Simulation summary

Q: What does HISS give for the (010) surface of In2Ga3AsSb4 (Imm2) (6.6 Å film)?
A: The E_vac − E_CBM is 4.49 eV.

Q: What does HSE06 give for a (100) slab of SrB₂C₂ (P4/mbm) (10.8-Å-thick slab)?
A: The E_vac − E_CBM is 3.58 eV.

Task: estimate the r2SCAN result for a (010) slab of Ba₂CoB₂O₆ (C2/m) (7.9-Å-thick slab) (remark: not the ground state).
Answer: E_vac − E_CBM 2.71 eV

Q: What does PBEsol give for a (110) slab of NaCdAs (F-43m) (18.4-Å-thick slab)?
A: The E_vac − E_CBM is 3.57 eV.

Task: estimate the r2SCAN result for the point defect P_O (3-fold site) in a sheet of PdSeO₃ (1/18 substitution) (remark: doubtful).
Answer: E_vac − E_CBM 4.33 eV

Q: What does HSE06 give for the (010) surface of NbCuTe2 (P21/m) (3.8 Å film)?
A: The E_vac − E_CBM is 4.15 eV.

Q: What does LDA give for the neutral point defect V_Se (site 6 of 6) in a sheet of ScBiSb₂Se₆ (20 atoms per supercell) (remark: doubtful)?
A: The E_vac − E_CBM is 4.39 eV.

Q: What does HISS give for the point defect S_Se in a sheet of Si₂Se (1/16 substitution)?
A: The E_vac − E_CBM is 4.51 eV.

Q: What does rVV10 give for a two-dimensional crystal of RhSbSe₄ (C2/m) (3-layer stack)?
A: The E_vac − E_CBM is 5.16 eV.

Task: estimate the r²SCAN+D3(BJ) result for a two-dimensional crystal of PtSSe (Pm) (1-layer).
Answer: E_vac − E_CBM 4.48 eV

Task: estimate the r²SCAN+D3(BJ) result for a two-dimensional crystal of ZrSe₂Cl₂ (C2/m) (1-layer).
Answer: E_vac − E_CBM 4.35 eV

Q: What does PBEsol give for a (010) slab of AgZnInTe₃ (Cm) (6.7-Å-thick slab)?
A: The E_vac − E_CBM is 4.24 eV.

Q: What does HSE06 give for the (110) surface of Al2CO (I-42d) (6.2 Å film)?
A: The E_vac − E_CBM is 3.56 eV.

Task: estimate the r²SCAN+SOC result for a (010) slab of Cs₂PdS₂ (Immm) (7.4-Å-thick slab).
Answer: E_vac − E_CBM 2.12 eV

Task: estimate the HISS result for the (11-20) surface of InGa4NAs4 (R3m) (5.9 Å film).
Answer: E_vac − E_CBM 4.33 eV

Q: What does HSE06 give for a (100) slab of Rb₂CrCl₄ (I4/mmm) (12.4-Å-thick slab) (remark: doubtful)?
A: The E_vac − E_CBM is 2.91 eV.